{"compound": "Ba₃UO₆", "space_group": "Fm-3m, no. 225", "method": "HSE06 hybrid DFT", "calculated energy band gap [eV]": 4.02}
{"compound": "Na₂CaBe₂F₈", "space_group": "C2/c, no. 15", "method": "r2SCAN0", "calculated energy band gap [eV]": 11.02}
{"compound": "LiMnCrO₄", "space_group": "Imma, no. 74", "method": "r2SCAN meta-GGA", "calculated energy band gap [eV]": 1.17}
{"compound": "SbAs₃Te₆", "space_group": "Pm, no. 6", "method": "HSE06 hybrid DFT", "calculated energy band gap [eV]": 0.48}